First-principles data

Calculations on CsSbO₃ (R3̄, no. 148) with DFT (r2SCAN) yield a volume of 20.0 Å^3/atom.
With DFT (r2SCAN), we obtain for TaTiN₃ (C2/m, no. 12) a volume of 11.7 Å^3/atom.
With r2SCAN+rVV10, we obtain for Sb₂Po₂S (R3̄m, no. 166) a volume of 31.1 Å^3/atom.
Calculations on BaZnPtTe3 (Pmn21) with DFT (r2SCAN) yield a volume of 30.5 Å^3/atom.